Computed values

Compound & Space group & System & Theory & Remark & Result & experiment \\
\hline
Y9Al3S2O & P-3m1 & - & PBEsol & doubtful: the cell and its end members may not have kept one structure & mixing energy relative to Y3AlO and Y3AlS in the Pm-3m structure 6.790 meV atom⁻¹ & - \\
Ta4WMo & P4/mmm & (110) surface, 6.8 Å film & LDA & - & work function Φ 4.93 eV & - \\
anti-ReO3 Cu3N & - & W at the Cu position (W(Cu)), 1 in every 24 substituted & SOGGA & doubtful: the moment doesn't fit the electron count, so bands are partly filled on this k-mesh & net magnetic moment of the simulation cell (spin only) 1.446 μ_B; largest atomic spin magnetic moment 0.817 μ_B & - \\
YScIn2N4 & I4/mmm & neutral F interstitial, 32-atom cell & HSE06 & - & calculated maximum bandgap in the neighbourhood of the Fermi energy 0.794 eV; calculated energy gap between occupied and unoccupied states 0.000 eV & - \\
Ti6C5 & #12 & - & PBEsol & - & elastic Debye temperature θD 886.0 K & - \\
Sr3SiO5 & #130 & Ir at the Sr position (Ir(Sr)) (6-fold site), 1 in every 12 substituted & PBEsol & - & energy of substitution 7.69 eV & - \\
Ni2PdPt(11-20) surface & #166 & 6.7 Å thin film & PBEsol & - & magnetization M 0.54 Bohr magnetons per atom & - \\
Hf2ZrS4Se2 & Cm & sheet, 2 layers & LDA & - & electron affinity χ 5.49 eV & - \\
AgCu6 & R-3 & (11-20) surface, 3.4 Å film & r²SCAN & - & work function Φ 4.61 eV & - \\
Ta13Mo3 & Amm2 & neutral Ta vacancy (site 5 of 7), 32-atom cell & HSE06 & - & DOS within ~0.4 eV of EF 0.886 states/eV per atom & - \\
Al3Ni2Nb & #123 & neutral Al vacancy (V(Al)) (8-fold site), 24-site supercell, all Δμ = 0 relative to the elemental phases & MACE-MPA-0 (machine-learned potential) & - & energy of formation 2.47 eV & - \\
CdTe(100) surface & #62 & 14.1 Å thin film & PBEsol & - & ionization potential 5.44 eV & CdTe (F-43m): ionisation energy 5.8 eV \\
ZnKP & - & film, in (11-20) orientation,, approx. thickness 8 Å, Na instead of the outermost K & PBEsol & - & electron affinity χ 3.17 eV & - \\
Al5Cu7Zr & #5 & neutral Cu vacancy (V(Cu)) (site 1 of 3), 26-site supercell, all Δμ = 0 relative to the elemental phases & LAK & doubtful: it includes the strain energy of another functional's geometry & energy of formation 1.48 eV & - \\
VKSe2(11-20) surface & #194 & 3.5 Å thin film & WC & doubtful: it includes the strain energy of another functional's geometry & surface energy γ 0.43 J m⁻² & - \\
MgZnMo2N4 & P-3m1 & - & RS-DDH & - & calculated maximum bandgap in the neighbourhood of the Fermi energy 1.177 eV; calculated energy gap between occupied and unoccupied states 1.177 eV & - \\
CdTlSb & - & film, in (010) orientation,, approx. thickness 10 Å, Na instead of the outermost Tl & vdW-DF-C09 & - & ionization potential 3.94 eV & - \\
CuTaGe & #62 & neutral Ge vacancy (V(Ge)), calculated in a cell of 24 atoms & HSE06 & - & DOS within ~0.4 eV of EF 0.267 states/eV per atom & - \\
Pb6Se5 & C2/m & - & PBEsol & - & DOS within ~0.4 eV of EF 0.234 states/eV per atom; VRH shear modulus G 16.66 GPa; Young's modulus (Voigt–Reuss–Hill average) 43.61 GPa; VRH Poisson's ratio 0.309; aggregate compressional wave velocity VP 2.673 km/s; shear sound speed (polycrystalline) 1.406 km/s & - \\
Co5IrFe2 & #139 & neutral Co antisite on the Fe site (Co(Fe)), calculated in a cell of 32 atoms & PBEsol & - & DOS within ~0.4 eV of EF 1.087 states/eV per atom; spin polarization near the Fermi level -58.29 %; net magnetic moment of the simulation cell (spin only) 59.71 μ_B; largest atomic spin magnetic moment 2.744 μ_B & - \\
Ba2AuO2I & R-3m & (11-20) surface, 4.3 Å film & sX-LDA & - & ionization potential 4.82 eV & - \\
chalcopyrite CuBS2 & - & Co at the Cu position (Co(Cu)), 1 in every 8 substituted & r²SCAN & - & unit-cell edge length a 4.986 Å; cell length c 9.025 Å; average distance from the dopant site to its 4 nearest neighbors 2.232 Å; relative change in volume per atom -0.275 % & - \\
Sc8Ru2Al & Cm & W substituting for Sc (5-fold site), 1 in 24 & r²SCAN & - & unit-cell edge length a 8.032 Å; lattice parameter b 14.60 Å; cell length c 4.816 Å; average distance from the dopant site to its 5 nearest neighbors 2.838 Å; relative change in volume per atom -1.383 % & - \\
Ag3Ge & P63/mmc & - & PET-MAD-S 1.6 (machine-learned potential) & - & ΔEf 0.14 eV/atom & - \\
AlTa4C3 MAX phase & - & Ru at the Ta position (Ru(Ta)) (6-fold site), 3.12% Ru substitution & r²SCAN & - & unit-cell edge length a 3.116 Å; cell length c 24.21 Å; average distance from the dopant site to its 6 nearest neighbors 2.240 Å; relative change in volume per atom -0.313 % & - \\
PdCo & #166 & - & PBEsol & - & DOS within ~0.2 eV of EF 1.000 states/eV per atom; mean magnitude of the group velocity on the Fermi surface 3.408 10⁵ m/s; spin polarization near the Fermi level -58.98 %; largest atomic spin magnetic moment 1.868 μ_B & PdCo (phase not stated): ordered moment 2 μB (for Co, neutron diffraction) \\
stannite-type ZnCu2GeSe4 & - & - & LC-ωPBE & - & calculated energy gap between occupied and unoccupied states 5.713 eV & - \\
altaite (PbTe) & - & (110) surface plane, 13.7 Å thin film & r2SCAN+rVV10 & - & ionization potential 4.95 eV & PbTe (Fm-3m): ionisation energy 5 eV (photoemission threshold) \\
Ga4Pd3PtBa2 & #21 & Zn at the Pd position (Zn(Pd)) (5-fold site), 1 in every 9 substituted & r²SCAN & - & DOS within ~0.4 eV of EF 0.496 states/eV per atom & - \\
PdBaP(100) surface & #109 & 10.9 Å thin film & TM & - & calculated energy band gap 0.00 eV & - \\
AlB2-type ThSi2 & - & - & LDA & - & calculated energy band gap 0.00 eV & band gap 0 eV (β, a metal, no gap) \\
Ti2Al3 & - & (100) film, about 8 Å thick ({110} on the underlying cubic axes), with Mg for the outermost Al & r²SCAN & - & work function Φ 3.41 eV & - \\